First-principles data

With r2SCAN, we obtain for Tm₃S₄ (#65) a D_calc of 6.65 g/cm^3, an energy above the convex hull of competing phases of 2 meV per atom and an electronic density of states at the Fermi level N(EF) of 0.21 per eV per atom.
Calculations on interstitial Cd in MgHgTe2 (R3m) with a hydrogen-like model (on r²SCAN+rVV10's band mass) (remark: a hydrogen-like estimate) yield a donor level below the CBM of 0.01 eV and a deepest defect level measured from the nearest band edge of 0.03 eV.
Calculations on a (02-21)-oriented Ni₂Ga₂Ge surface (#164) (no spin) with PBEsol yield a vacuum work function of 4.50 eV.
With r²SCAN+rVV10, we obtain for TcIn₃₂As₇P₂₄ (#1) a D_calc of 5.06 g/cm^3, an energy above the convex hull of competing phases of 72 meV per atom and a cohesive energy per atom of 3.37 eV atom⁻¹.
With r2SCAN, we obtain for the (110) surface of SrCuSn2 (Cmcm) (remark: on (110), next to Sn and Sr) a H₂ dissociation barrier relative to the adsorbed molecule at the r2SCAN level of 0.54 eV, a r2SCAN activation energy for H₂ dissociation from the gas phase of 0.447 eV, a r2SCAN dissociative adsorption energy of H₂ (adjacent fragments) of 0.34 eV and an ETS for H₂ dissociation in r2SCAN of 0.45 eV.
With the study of a defect (r²SCAN+rVV10, against HSE06's band edges), we obtain for the Mn_Al defect in Al₂GeTe (#122) a ΔHf of the defect at EF = E_VBM + Eg/2 in its most favorable growth limit of 1.57 eV.
With r2SCAN, we obtain for a (011)-oriented Ta₂NbPt₃ surface (#51) a vacuum work function of 4.79 eV.
Calculations on Zr₈C₄O₃ (#166) with r2SCAN yield a D_calc of 6.78 g/cm^3, an energy above the convex hull of competing phases of 15 meV per atom, a cohesive energy per atom of 7.38 eV atom⁻¹ and an electronic density of states at the Fermi level N(EF) of 0.31 per eV per atom.
Calculations on WSi (P4/nmm) with r2SCAN yield an atomic volume of 14.0 Å³ per atom.
With r2SCAN, we obtain for MoBe3Cd4Sn8P16 (I-4) a calculated Eg of 0.17 eV.
With r²SCAN+rVV10, we obtain for the (010) facet of α-AlO(OH) (remark: about 0.6 eV less on a face of like energy) an ionisation energy I at the semilocal level of 6.92 eV and an EA (semi-local DFT) of 0.30 eV.
Calculations on TaMoTe₄ (#31) with r²SCAN+D4, from the Fermi surface yield an average plasma frequency ωp of 2.25 eV.